Computed values

PBEsol ΔSCF on r²SCAN geometries gives an O–O defect pair (O_i–O_i) in c-In2O3 (charge -2, atom: In with 7 O at 2.14 to 2.27 Å, 2.1 Å from the defect) (remark: such values missed their lab check, which had only other elements) an In 3d BE shift referenced to the same crystallographic site in the pristine host of -0.45 eV and a ΔEB(In 3d) relative to the perfect-crystal In site average of -0.44 eV.
r²SCAN ΔSCF predicts that an In atom (neighbours O at 2.04, 2.06, 2.15, 2.20, 2.53 and 2.59 Å; nearest metal Zn at 2.98 Å) in amorphous InGaZnO4 of low density (5.53 g/cm³) (defect-free, quenched sample 4) (remark: not checked against measurements; a learned potential made the glass) has a ΔEB(In 3d) with respect to the pristine-film In average of 0.11 eV.